RPBE//rev-vdW-DF2 gives the reaction WCl5(g) + 5/4 CH3OH(g) → W(s) + 5/4 CO(g) + 5 HCl(g) (remark: this method missed its lab check, putting depositions too far uphill) an electronic energy of reaction of 2.32 eV, a Δ_rG at 200 °C, p_i = 1 bar for every gas of -0.71 eV, a Δ_rG at 300 °C, p_i = 1 bar for every gas of -1.23 eV and a Δ_rG at 400 °C, p_i = 1 bar for every gas of -1.75 eV.

rev-vdW-DF2 predicts that the reaction Ru(CH2CHCHCH2)(CO)3(g) + 3/8 (CH3)3CNH2(g) → Ru(s) + 11/8 CH2CHCHCH2(g) + 3/8 CH3CCH(g) + 3/2 CO2(g) + 3/8 HCN(g) (remark: this method missed its lab check, putting depositions too far uphill) has an electronic energy of reaction of 1.32 eV, a Δ_rG at 200 °C, p_i = 1 bar for every gas of -0.34 eV, a Δ_rG at 300 °C, p_i = 1 bar for every gas of -0.66 eV and a Δ_rG at 400 °C, p_i = 1 bar for every gas of -0.97 eV.